DFT results

HISS predicts that Cu2CdSiSeSTe2 in P1 has a calculated energy band gap of 2.00 eV.
vdW-DF gives Ba2Zn2SiSn in P-6m2 a B0 of 35 GPa.
PBEsol predicts that Mo6GeSi in Pm-3 has an average volume per atom of 14.6 Å³/atom.
HSE06 predicts that TiNb2CoIr2Al6 in Cmmm has a calculated energy band gap of 0.00 eV.
r²SCAN predicts that Hg2SSe in P-4m2 has a wavenumber of the lowest-lying optical phonon at the Brillouin zone centre (negative if imaginary) of 15.09 cm^-1.
PBEsol predicts that ordered AuBr0.25Cl0.75 in Amm2 (remark: doubtful) has a mean electronic dielectric constant ε∞ of 6.756 and an orientationally averaged refractive index in the long-wavelength limit of 2.599.
r2SCAN+D4 predicts that Ba2Ag2O3 in C2/m has a mean electronic dielectric constant ε∞ of 4.244 and an orientationally averaged refractive index in the long-wavelength limit of 2.060.
MACE-MPA-0+D3(BJ) (machine-learned potential) predicts that HgTeSeS in C2/m (remark: doubtful: it relaxed to a cell whose proportions differ from the given one's by over 8%) has a B0 of 37 GPa.
PBEsol gives Mg6Cu2AuBi3 in Immm (remark: doubtful) a density of electronic states g(E) within roughly 0.4 eV on either side of the Fermi level of 0.365 states/eV per atom.
r2SCAN+SOC gives Ti3Mo in P4/nmm a calculated energy band gap of 0.00 eV.
GLLB-SC gives AgNCO in P21/m (+2% biaxial strain in the (001) plane) a calculated minimum direct band gap of 5.046 eV.
PET-OMat-S (machine-learned potential) predicts that NiIn2SnBi in P3m1 (remark: without LO-TO splitting) has a top zone-centre optical mode of 182 cm^-1.
HSE06 gives PbFe2I6 in C2/m a calculated energy band gap of 2.84 eV.
r²SCAN predicts that Pb3Cd2S5 in R-3m has an average volume per atom of 23.9 Å³/atom.
PBEsol gives RhCu2Zn3 in P4/mmm an average volume per atom of 12.6 Å³/atom.
r²SCAN gives IrCu2 in Immm an average volume per atom of 12.6 Å³/atom.
r2SCAN+rVV10 predicts that TaRh5 in Cmmm has a density of electronic states g(E) within roughly 0.2 eV on either side of the Fermi level of 0.737 states/eV per atom.
HSE06 gives Nb6MoSn in Pm-3 (remark: without LO-TO splitting) a top zone-centre optical mode of 271 cm^-1.
PBEsol predicts that Cu2HgBr2ClI in P1 has a CBM effective mass of 0.17 m0.
LDA gives AuAg3 in P-6m2 a density of electronic states g(E) within roughly 0.2 eV on either side of the Fermi level of 0.288 states/eV per atom and a mean Fermi velocity ⟨vF⟩ of 12.47 10⁵ m/s.
r²SCAN predicts that HfNiCuIn in F-43m (-2% biaxial strain in the (001) plane) has a mass per unit volume of 11.27 g cm⁻³, an average nearest-neighbor distance of 2.711 Å, a smallest first-neighbour distance of nickel of 2.711 Å, a maximum first-shell bond length around nickel of 2.711 Å and an εzz (z normal to the (001) plane) of 2.799 %.
SevenNet-l3i5 (machine-learned potential) predicts that MgAg2SnTe4 in I-4 has an average volume per atom of 34.4 Å³/atom.
PBEsol gives CaTiAu2Ge in I-4m2 a calculated energy band gap of 0.00 eV.
PBEsol predicts that stannite-type Cu2CdSiTe4 (remark: without LO-TO splitting) has a top zone-centre optical mode of 349 cm^-1.
r2SCAN+SOC gives Ti6Nb2VZn3 in Cmmm (-2.4% biaxial strain in the (001) plane) an average volume per atom of 15.8 Å³/atom.
r2SCANh predicts that FrNa2AsS4 in I-42m has a calculated minimum direct band gap of 3.222 eV.
PBEsol gives Mg3BN3 (magnesium boron nitride) in P4/mmm (at 8 GPa) a wavenumber of the lowest-lying optical phonon at the Brillouin zone centre (negative if imaginary) of 142.7 cm^-1, a mean κ_lat (T = 300 K) of 26.02 W m⁻¹ K⁻¹, a lattice thermal conductivity perpendicular to the c axis at room temperature of 30.77 W m⁻¹ K⁻¹, a κL along the c axis at room temperature of 16.51 W m⁻¹ K⁻¹ and an isotopically pure lattice thermal conductivity κ_pure at room temperature, averaged over x, y and z of 27.16 W m⁻¹ K⁻¹.
LDA gives NbMoIr2Al4 in P-4m2 a density of electronic states g(E) within roughly 0.2 eV on either side of the Fermi level of 0.715 states/eV per atom.
r²SCAN gives Ag2CuSiS4 in I-4 an enthalpy of formation of -0.44 eV per atom.
CAM-B3LYP gives MnBeZn2O4 in I-42m (-2.4% uniaxial strain along [110], other dimensions held) a calculated energy band gap of 5.52 eV.
HSE06+D3(BJ) predicts that Ta2Sn2S7Se in P3m1 (+0.75% uniaxial strain along [11-20]) has an average volume per atom of 20.2 Å³/atom.
r2SCANh predicts that ordered Sn0.25Si0.75 in P3m1 (-3% uniaxial strain along [0001], other dimensions held) (remark: doubtful) has a calculated energy band gap of 0.52 eV.